First-principles data

| Compound | Space group | System | Method | μp along the axis of maximum hole mobility, from full matrix elements [cm²/(V s)] | μh ⊥ c (tetragonal, trigonal or hexagonal) [cm²/(V s)] | p-type weighted mobility μp(md*/m0)^(3/2) [cm²/(V s)] | Momentum scattering time of holes [fs] | Absolute value of the Seebeck coefficient S at p = 10¹⁸ cm⁻³ (p-type, same model) [uV/K] | Valence-band DOS mass m*_DOS based on HSE06 band energies [m_0] |
|---|---|---|---|---|---|---|---|---|---|
| trigonal GeInS | No. 164 | carriers: holes | PBEsol, with HSE06's band energies | 380 | 380 | 130 | 38 | 350 | 0.62 |